- Er3Si5 on GaP(001): r²SCAN with HSE06 band edges (remark: this method failed a lab check: a barrier's change between two contacts on one III–V crystal; this method failed a lab check: a barrier's change between two nitrides or other such compounds on Si or Ge; 4f levels left out) Φ_Bn 0.701 eV, Φ_Bp 1.53 eV
- Fm3̄m Ag (111) on a Cmcm CsCuO (110) substrate: r²SCAN+rVV10 with HSE06 band edges (remark: this method failed a lab check: a barrier's change between two metals on one substrate) Φ_Bn 1.54 eV, Φ_Bp 0.650 eV
- P6/mmm YGa₂ (112̄0) on a P3̄m1 Ge₂As₂Te₅ (0001) substrate: r²SCAN+rVV10 with HSE06 band edges (remark: this method failed a lab check: a barrier's change between two metals on one substrate) Φ_Bn -0.0983 eV, Φ_Bp 0.550 eV
- Pm3̄m ScAl₃ (100) on a F4̄3m AlSb (110) substrate, coincidence cell 2: r²SCAN+rVV10 with HSE06 band edges (remark: this method failed a lab check: a barrier's change between two metals on one substrate) Φ_Bn 0.865 eV, Φ_Bp 0.689 eV
- I4/m Nb₂₁S₈ (110) on a Pnma SrH₂ (001) substrate: r²SCAN+rVV10 with HSE06 band edges (remark: this method failed a lab check: a barrier's change between two metals on one substrate) Φ_Bn 1.09 eV, Φ_Bp 3.12 eV
- P-6m2 NbN(10-10) on I-42d CuPN2(101), fit 2: r²SCAN+rVV10 with HSE06 band edges (remark: this method failed a lab check: a barrier's change between two metals on one substrate) Φ_Bn 2.12 eV, Φ_Bp 1.17 eV
- Fm3̄m ThP (100) on a F4̄3m ZnSe (110) substrate: r²SCAN+rVV10 with HSE06 band edges (remark: this method failed a lab check: a barrier's change between two metals on one substrate) Φ_Bn 0.304 eV, Φ_Bp 2.04 eV
- Cmcm VB (010) on a P4₂/mnm GeO₂ (110) substrate: r²SCAN+rVV10 with HSE06 band edges (remark: this method failed a lab check: a barrier's change between two metals on one substrate) Φ_Bn 0.230 eV, Φ_Bp 3.52 eV
- P6/mmm TaB2(0001) on P-3m1 SrMg2N2(0001): r²SCAN+rVV10 with HSE06 band edges (remark: this method failed a lab check: a barrier's change between two metals on one substrate) Φ_Bn 2.38 eV, Φ_Bp 0.563 eV
- Im3̄m Na (100) on a Cmc2₁ Mg₂PN₃ (100) substrate: r²SCAN+rVV10 with HSE06 band edges (remark: this method failed a lab check: a barrier's change between two metals on one substrate) Φ_Bn 2.88 eV, Φ_Bp 2.27 eV
- Sr(001) on LaOCl(001) (matlockite structure): r²SCAN+rVV10 with HSE06 band edges Φ_Bn 0.440 eV
- Cmcm ZrGe2(010) on Fm-3m LaP(100): r²SCAN+rVV10 with HSE06 band edges (remark: this method failed a lab check: a barrier's change between two metals on one substrate) Φ_Bn -0.456 eV, Φ_Bp 0.530 eV
- Fm3̄m LaTe (100) on a P4̄m2 InGaAs₂ (100) [zincblende (110)] substrate: r²SCAN+rVV10 with HSE06 band edges (remark: this method failed a lab check: a barrier's change between two metals on one substrate) Φ_Bn 0.170 eV, Φ_Bp 0.389 eV
- P6₃/mmc Re (101̄0) on a Pnma BeAl₂O₄ (100) substrate: r²SCAN+rVV10 with HSE06 band edges (remark: this method failed a lab check: a barrier's change between two metals on one substrate) Φ_Bn 4.71 eV, Φ_Bp 3.70 eV
- P3̄m1 Ni₂In₃ (0001) on a R3̄m KNdTe₂ (0001) substrate: r²SCAN+rVV10 with HSE06 band edges (remark: this method failed a lab check: a barrier's change between two metals on one substrate; 4f levels left out) Φ_Bn 0.412 eV, Φ_Bp 1.18 eV
- Fm3̄m Ag (111) on a P4₁2₁2 SiO₂ (101) substrate: r²SCAN+rVV10 with HSE06 band edges (remark: this method failed a lab check: a barrier's change between two metals on one substrate) Φ_Bn 3.49 eV, Φ_Bp 4.06 eV; vs measured: Ag on SiO2: Schottky barrier for electrons 4.2 eV (metal Fermi level to SiO2 conduction band edge, MOS structure)
- Bi (0001) on a Mg-terminated KMgF₃ (001) substrate: r²SCAN+rVV10 with HSE06 band edges Φ_Bn 4.91 eV
- Gd3Si5 on CdS(0001): r²SCAN with HSE06 band edges (remark: this method failed a lab check: a barrier's change between two contacts on one III–V crystal; this method failed a lab check: a barrier's change between two nitrides or other such compounds on Si or Ge; 4f levels left out) Φ_Bn 0.691 eV, Φ_Bp 1.47 eV
- Cmcm SrSn (111) on an I4/mmm Bi₂O₂Se (101) substrate: r²SCAN+rVV10 with HSE06 band edges (remark: this method failed a lab check: a barrier's change between two metals on one substrate) Φ_Bn -0.597 eV, Φ_Bp 1.55 eV
- InGaP₂ (110) covered by Yb₃Ge₅: r²SCAN with HSE06 band edges (remark: this method failed a lab check: a barrier's change between two contacts on one III–V crystal; this method failed a lab check: a barrier's change between two nitrides or other such compounds on Si or Ge) Φ_Bn 0.818 eV, Φ_Bp 0.915 eV
- Pm3̄m LuMg (100) on a C2/c PaCl₅ (110) substrate: r²SCAN+rVV10 with HSE06 band edges (remark: this method failed a lab check: a barrier's change between two metals on one substrate) Φ_Bn 0.398 eV, Φ_Bp 3.10 eV
- Pb (111) on a HfSiO₄ (100) substrate: r²SCAN+rVV10 with HSE06 band edges Φ_Bn 2.22 eV
- monolayer WSSe (Se side down) on PdBi2: r²SCAN+rVV10 with HSE06 band edges (remark: this method failed a lab check: a barrier's change between two contacts, against spectra) Φ_Bn 0.658 eV, Φ_Bp 1.27 eV
- Pm3̄m CoAl (111) on a P6₃mc CdS (101̄0) substrate, coincidence cell 2: r²SCAN+rVV10 with HSE06 band edges (remark: this method failed a lab check: a barrier's change between two metals on one substrate) Φ_Bn 0.0788 eV, Φ_Bp 2.11 eV